{"compound": "HfTa4Sb4", "space_group": "I4/m", "method": "PET-MAD-S 1.6 (machine-learned potential)", "isotropic shear modulus μ (Hill approximation) [GPa]": 60.11, "Hill-averaged Young's modulus [GPa]": 154.1, "C11 [GPa]": 175.0, "C12 [GPa]": 101.4, "C13 [GPa]": 80.24, "C33 [GPa]": 186.8}
{"compound": "CoPd3Ni4(100) surface", "space_group": "I4/mmm", "system": "t_film = 9.2 Å", "method": "SOGGA", "WF [eV]": 4.94}
{"compound": "CdS", "space_group": "R3m", "system": "(11-20) surface, 8.2 Å film", "method": "LDA", "IP [eV]": 6.26, "experimental value": "CdS (phase not stated): ionisation energy = 7.26 eV (photothreshold)"}
{"compound": "Y2ZrAs3", "space_group": "I4/mmm", "method": "r2SCAN+SOC", "remark": "doubtful: it includes the strain energy of another functional's geometry", "ΔEf [eV/atom]": -1.63}
{"compound": "NpAl2", "space_group": "Fd-3m", "system": "Zr incorporated on the Np sublattice (Zr_Np), 1 in every 8 substituted", "method": "PBEsol", "energy of substitution [eV]": -1.23}
{"compound": "Ag7Au2Cu", "space_group": "Pm", "method": "PET-OMat-S (machine-learned potential)", "ΔEf [eV/atom]": -0.01}
{"compound": "Hf3Au2CuAl3", "space_group": "P31m", "system": "neutral vacant Al site (Va_Al), 27-atom supercell, elemental reference states", "method": "r2SCAN-L", "remark": "doubtful: it includes the strain energy of another functional's geometry", "defect formation enthalpy ΔHf [eV]": 2.14}
{"compound": "La2Pd3TiGe4", "space_group": "P-4m2", "system": "neutral vacant Pd site (Va_Pd) (4-fold site), 30-atom supercell, elemental reference states", "method": "MS1", "remark": "doubtful: it includes the strain energy of another functional's geometry", "defect formation enthalpy ΔHf [eV]": 3.00}
{"compound": "Ti5MoCu2", "space_group": "I4/mmm", "system": "neutral vacant Ti site (Va_Ti) (next to 4 Cu, 2 Mo and 8 Ti), 32-atom supercell, elemental reference states", "method": "BEEF-vdW", "remark": "doubtful: it includes the strain energy of another functional's geometry", "defect formation enthalpy ΔHf [eV]": 1.85}
{"compound": "BaO3", "space_group": "Aea2", "system": "(010) surface, 10.7 Å film", "method": "HSEsol+SOC", "computed energy band gap [eV]": 4.26}
{"compound": "CaCu2Ge", "space_group": "P6_3/mmc", "method": "r2SCAN", "DOS near EF (about ±0.4 eV) [states/eV per atom]": 0.324}
{"compound": "Nb3CoSb", "space_group": "P2_1/m", "method": "r2SCAN", "DOS near EF (about ±0.4 eV) [states/eV per atom]": 0.726, "isotropic shear modulus μ (Hill approximation) [GPa]": 65.33, "Hill-averaged Young's modulus [GPa]": 172.0, "Poisson's ratio (Voigt–Reuss–Hill average)": 0.316, "aggregate compressional wave velocity VP [km/s]": 5.329, "S-wave velocity of the polycrystalline material [km/s]": 2.762}